crystal	symmetry	functional	result
tetragonal CaAuAl	P4/nmm, #129	r2SCAN	plasma frequency 5.32 eV; rms electron group velocity at EF 7.15 ×10⁵ m/s; ρ0 × λ 13.1 ×10⁻¹⁶ Ω m²; min. plasma freq. 2.62 eV; largest principal value of ωp 6.25 eV; electrical resistivity times electron mean free path (ρ·λ) for transport along the best axis 9.78 ×10⁻¹⁶ Ω m²
rhombohedral ScCu9In2	R-3m, #166	r2SCAN	plasma frequency 4.96 eV; rms electron group velocity at EF 5.40 ×10⁵ m/s; ρ0 × λ 11.9 ×10⁻¹⁶ Ω m²; min. plasma freq. 4.70 eV; largest principal value of ωp 5.44 eV; electrical resistivity times electron mean free path (ρ·λ) for transport along the best axis 9.93 ×10⁻¹⁶ Ω m²
tetragonal CaCu2GaAl	P4/nmm, #129	r2SCAN	plasma frequency 5.93 eV; rms electron group velocity at EF 7.48 ×10⁵ m/s; ρ0 × λ 11.1 ×10⁻¹⁶ Ω m²; min. plasma freq. 4.86 eV; largest principal value of ωp 6.39 eV; electrical resistivity times electron mean free path (ρ·λ) for transport along the best axis 9.25 ×10⁻¹⁶ Ω m²
cubic BaCaMgAl	F-43m, #216	r2SCAN	plasma frequency 3.80 eV; rms electron group velocity at EF 4.79 ×10⁵ m/s; ρ0 × λ 17.5 ×10⁻¹⁶ Ω m²